DFT results

r2SCAN on PBEsol geometries predicts that amorphous Mo80N20 (melt-quenched) (remark: a learned potential made the glass) has a density of states at the Fermi energy N(E_F) of 0.65 states/(eV atom).